revPBE predicts that the (001) surface of VO2(B) (C2/m) (6.2 Å film) (remark: doubtful: it includes the strain energy of another functional's geometry) has a surface energy γ of 0.35 J m⁻². GGA-PBEsol predicts that YLuO<sub>3</sub> (C2/m) has an atomic volume of 12.9 Å³/atom. MACE-MPA-0 (machine-learned potential) predicts that Ba<sub>2</sub>SnPbO<sub>6</sub> (Fm-3m) has an arithmetic mean of the Voigt and Reuss shear moduli of 67.35 GPa, a Hill-averaged Young's modulus of 170.2 GPa and a highest zone-center phonon frequency of the computed cell of 671.2 cm⁻¹. r²SCAN gives a neutral missing Y atom in YCu (Pm-3m) (calculated in a cell of 32 atoms) a mean density of states in a window of roughly ±0.4 eV centred on E<sub>F</sub> of 0.660 states/eV per atom.